Calculated properties

Task: estimate the HISS result for a pair made of a titanium-for-silicon substitution and interstitial hydrogen in β-silicon nitride (net magnetization 0 μB (q = -1), 1 μB (q = -2)) (remark: this method missed its lab check).
Answer: trap level E_t − E_v (-2/-1) 4.78 eV and trap depth E_c − E_t (-2/-1) 1.85 eV

Q: What does r2SCAN with HSE06 band edges give for interstitial Mn in zinc-blende ZnSe (space group F-43m) (remark: a lower state may be missing; less sure for a partly filled d or f shell; the host's gap may be too narrow)?
A: The trap level E_t − E_v (+1/+2) is 1.80 eV and the trap depth E_c − E_t (+1/+2) is 0.62 eV.

Q: What does r2SCAN give for Al on Si's site next to B on Si's site in 4H-SiC (space group P63mc) (in its lowest form at each charge) (remark: the pair may not be bound; its two charges lie on unlike sites or axes; not checked against measurements)?
A: The trap level E_t − E_v (-2/-1) is 0.76 eV, the linear pressure coefficient of ε(-1/-2) − E_VBM is -13 meV/GPa and the linear pressure coefficient of E_CBM − ε(-1/-2) is 16 meV/GPa.

Q: What does HSE06 give for a carbon-for-oxygen substitution in m-zirconium dioxide (O sublattice position coordinated by 3 Zr atoms, mean separation 2.09 Å, total spin magnetization 2 μB (charge state +2), 1 μB (charge state +1), metastable state of the +2 defect) (remark: one charge is never the lowest (negative U))?
A: The trap level E_t − E_v (+1/+2) is 2.76 eV and the trap depth E_c − E_t (+1/+2) is 2.53 eV.

Q: What does G0W0@r2SCAN + r2SCAN relaxation energies give for interstitial carbon in cubic scandia (remark: a lower state may be missing; the host's gap may be too narrow; not converged with the cell's size; not checked against measurements)?
A: The trap level E_t − E_v (-2/-1) is 4.68 eV.

Q: What does HSE06 give for a pair made of an aluminum-for-germanium substitution and a fluorine-for-oxygen substitution in alpha-quartz germania (global-minimum configuration found for each charge state) (remark: its two charges lie on unlike sites or axes; not checked against measurements)?
A: The trap level E_t − E_v (0/+1) is 0.56 eV, the linear pressure coefficient of ε(+1/0) − E_VBM is 21 meV/GPa and the linear pressure coefficient of E_CBM − ε(+1/0) is 35 meV/GPa.

Task: estimate the HSEsol result for Al on Si's site next to As on Si's site in alpha-quartz SiO2 (space group P3221) (in its lowest form at each charge) (remark: the pair may not be bound; not checked against measurements).
Answer: trap level E_t − E_v (-2/0) 5.50 eV, linear pressure coefficient of ε(0/-2) − E_VBM 69 meV/GPa and linear pressure coefficient of E_CBM − ε(0/-2) 35 meV/GPa

Q: What does DD-r2SCAN give for In on Si's site next to interstitial Cr in diamond cubic Si (space group Fd-3m) (in its lowest form at each charge)?
A: The trap level E_t − E_v (0/+1) is 0.33 eV, the linear pressure coefficient of ε(+1/0) − E_VBM is 2 meV/GPa and the linear pressure coefficient of E_CBM − ε(+1/0) is -19 meV/GPa.

Q: What does G0W0@r2SCAN + r2SCAN relaxation energies give for a nickel-for-dysprosium substitution in cubic dysprosia (Wyckoff 8a site, 6-fold coordinated by O, mean neighbour distance 2.28 Å) (remark: less sure for a partly filled d or f shell; the host's gap may be too narrow; not converged with the cell's size; not checked against measurements)?
A: The trap level E_t − E_v (-3/-2) is 5.55 eV.

Task: estimate the HSE06 result for a rhodium-for-gallium substitution in β-gallium(III) oxide (space group C2/m) (at the Ga site with 6 O neighbors (average distance 2.00 Å), spin moment 2 μB in the +2 charge state and 1 μB in the +1 charge state).
Answer: trap level E_t − E_v (+1/+2) 0.32 eV and trap depth E_c − E_t (+1/+2) 3.89 eV

Task: estimate the HSE06 result for interstitial Pt in HfZrO4 (space group P21) (an ordered alloy) (remark: a lower state may be missing; spin-orbit coupling matters here, and is left out; less sure for a partly filled d or f shell; the host's gap may be too narrow; this method missed its lab check).
Answer: trap level E_t − E_v (+2/+4) 1.70 eV, trap depth E_c − E_t (+2/+4) 4.04 eV, trap level E_t − E_v (0/+2) 3.11 eV and trap depth E_c − E_t (0/+2) 2.63 eV

Task: estimate the r2SCAN with HSE06 band edges result for an antimony-for-indium substitution in ordered In0.25Al0.75P (space group P-43m) (ordered phase of the alloy) (remark: a charge may not be stable; the host's gap may be too narrow).
Answer: trap level E_t − E_v (-1/0) 2.40 eV and trap depth E_c − E_t (-1/0) 0.01 eV

Q: What does r2SCAN with HSE06 band edges give for a lithium-for-silicon substitution in zircon-type ZrSiO4 (remark: the host's gap may be too narrow; the carriers probably lie mostly on the host's atoms)?
A: The trap level E_t − E_v (+1/+2) is 1.27 eV, the trap depth E_c − E_t (+1/+2) is 5.17 eV, the trap level E_t − E_v (0/+1) is 1.81 eV and the trap depth E_c − E_t (0/+1) is 4.64 eV.

Q: What does HSE06 give for interstitial Ru in Al2SbAs (space group P-4m2) (an ordered alloy) (remark: a lower state may be missing; spin-orbit coupling matters here, and is left out; less sure for a partly filled d or f shell; a charge may not be stable; this method missed its lab check)?
A: The trap level E_t − E_v (+1/+2) is 0.13 eV and the trap depth E_c − E_t (+1/+2) is 1.21 eV.

Task: estimate the HSE06 result for a pair made of a tin-for-gallium substitution and an arsenic monovacancy in zinc blende gallium(III) arsenide (space group F-43m) (spin state with total moment 1 μB for defect charge +1 and 0 μB for defect charge 0, metastable form of the defect at charge +1) (remark: one charge is never the lowest (negative U)).
Answer: trap level E_t − E_v (0/+1) 0.41 eV and trap depth E_c − E_t (0/+1) 0.94 eV

Task: estimate the HSE06 result for Fe on Hf's site in HfSiO4 (space group I41/amd) (net spin 6 μB at charge 0 and 5 μB at charge -1) (remark: the spin is unsure).
Answer: trap level E_t − E_v (-1/0) 0.64 eV and trap depth E_c − E_t (-1/0) 6.60 eV